DFT results

Formula & Space group & Case & Theory & Remark & Result \\
\hline
diamond cubic Si & Fd-3m & Au on Si's site, in its lowest form at each charge & HSE & the spin is unsure; it may have changed its form & ΔE$_{form}$ (-1% strain, uniaxial stress ∥ [110], q = 0, most stable orientation) -99 meV \\
zincblende SiGe & - & copper replacing silicon, ordered alloy, ground-state structure in each charge state & HSE & it may have changed its form; not checked against measurements & E$_{form}$(ε = -1%) − E$_{form}$(ε = 0), uniaxial σ ∥ [110], q = -2, E$_{F}$ = E$_{V}$, lowest-energy orientation -204 meV \\